Simulation summary

1. wurtzite CdSe [P63mc], Ir on Cd's site: r²SCAN+rVV10 with HSE06 band edges (remark: such peaks were too low in GaN) emission peak energy for radiative electron capture in charge state +1 0.53 eV
2. Si2CN4 (silicon carbodiimide nitride) [#41], Ru_C defect: r²SCAN with HSE06 band edges (remark: such peaks were too low in GaN) emission peak energy for radiative electron capture in charge state 0 1.45 eV